{"compound": "Cl on O's site in amorphous In-Ga-Zn oxide (In:Ga:Zn = 10:1:1)", "system": "at an O site originally bonded to Ga at 1.84 Å, In at 2.04 Å, In at 2.14 Å, Fermi level at the conduction band minimum, against ½Cl2 and ½O2", "method": "r²SCAN", "remark": "a learned potential made the glass; not checked against measurements; one site in one model; the ion has left its site, so it's more like an interstitial near a neutral vacancy; in a larger cell the conduction band may take its electrons; includes a lasting rearrangement of the glass", "energy of formation for charge state -1 [eV]": 2.47}
{"compound": "rutile TiO2 supercell (8 formula units) with 1 Ge substituting for Ti", "system": "C2/m phase, (110) film, biaxial strain of +2%", "method": "HSE06 on r2SCAN+rVV10 geometries", "remark": "not checked against measurements; for one orientation of the dopants", "theoretical bandgap [eV]": 3.41}